Ni-Au compound Ni4Au in No. 12 by BEEF-vdW -> mean density of states in a window of roughly ±0.4 eV centred on E_F 1.438 states/eV per atom, spin polarisation in the vicinity of the Fermi level -69.75 %, maximum site-projected spin moment 0.691 μB
AlVO4 in Fd-3m by PBEsol -> directionally averaged hole effective mass (harmonic mean) 1.403 m_0, arithmetic mean of the Voigt and Reuss shear moduli 51.17 GPa, aggregate Young's modulus Y (VRH) 141.2 GPa, Poisson's ratio (Hill) 0.380